Mg6PdRh2(0001) (space group P-3m1), 16.9 Å thick layer | r2SCAN | density of electronic states g(E) within roughly 0.2 eV on either side of the Fermi level: 0.300 states/eV per atom
Al3RhRu2(110) (space group P4/mmm), 4.2 Å thick layer | HSE06 | density of electronic states g(E) within roughly 0.2 eV on either side of the Fermi level: 0.426 states/eV per atom
Sc3FeC4 (space group Immm), (010) surface, 6.5 Å film | r2SCAN | density of electronic states g(E) within roughly 0.2 eV on either side of the Fermi level: 0.506 states/eV per atom | spin polarization near the Fermi level: 1.19 % | largest atomic spin magnetic moment: 2.612 μB
Co3FeSc2, (10-10) film, thickness t ≈ 8 Å (ordered-cell indices), Zr substitution at the outermost Sc sites | r2SCAN | density of electronic states g(E) within roughly 0.2 eV on either side of the Fermi level: 0.781 states/eV per atom | spin polarization near the Fermi level: -23.80 % | largest atomic spin magnetic moment: 2.706 μB